- SnAl3Sr2 (R-3m): MACE-MPA-0 (machine-learned potential) isotropic shear modulus μ (Hill approximation) 28.76 GPa, E_Hill 71.01 GPa, stiffness matrix element C11 87.85 GPa, stiffness matrix element C12 24.59 GPa, stiffness matrix element C13 27.96 GPa, stiffness matrix element C33 66.87 GPa
- AlGaNP (Cc): PET-OMat-S (machine-learned potential) isotropic shear modulus μ (Hill approximation) 68.43 GPa, E_Hill 171.4 GPa, Hill-averaged Poisson ratio 0.252, Vickers hardness predicted by an empirical model 10.33 GPa, longitudinal sound speed in the polycrystalline material 7.331 km/s, transverse sound velocity vt of the polycrystalline aggregate 4.220 km/s